compound & system & theory & remark & work function after adsorption [eV] \\
\hline
bare RuAl(110) & intact adsorbed TiCl4, coverage 1.00 per nm² & r2SCAN on r2SCAN+rVV10 geometries & partly dissociated, with a bond stretched by over 18%; at best metastable, as a reacted form is lower & 4.98 \\
pristine Ir(111) & adsorbed product of the step MoF6 → MoF5* + F*, 0.98 nm⁻² coverage & r2SCAN on r2SCAN+rVV10 geometries & the product may have lower forms & 6.38 \\
pristine W(110) & intact adsorbed HfBr4, 0.88 nm⁻² coverage & r2SCAN on r2SCAN+rVV10 geometries & at best metastable, as a reacted form is lower & 4.42 \\
pristine Mo(110) & intact adsorbed Si2Cl6, 0.89 nm⁻² coverage & r2SCAN on r2SCAN+rVV10 geometries & at best metastable, as a reacted form is lower & 3.73 \\
Ru(0001) with a quarter monolayer of atomic oxygen adsorbed at hcp hollows in a (2×2) arrangement & intact adsorbed MoO2Cl2, 0.99 nm⁻² coverage & r2SCAN on r2SCAN+rVV10 geometries & at best metastable, as a reacted form is lower & 5.69 \\
clean C54-TiSi2(001) & intact adsorbed WF6, 0.64 nm⁻² coverage & r2SCAN on r2SCAN+rVV10 geometries & the thin slab distorts; the surface is metastable, as it has a lower form; at best metastable, as a reacted form is lower & 5.16 \\
bare TiN(100) & reacted SiHCl3 (split into Cl2HSi (on Ti) and Cl (on Ti)), coverage 0.86 per nm² & r2SCAN on r2SCAN+rVV10 geometries & other products may be lower & 4.17 \\
pristine Al(111) & reacted InMe3 (split into C2H6In (on Al) and CH3 (on Al)), 0.91 nm⁻² coverage & r2SCAN on r2SCAN+rVV10 geometries & other products may be lower & 4.12 \\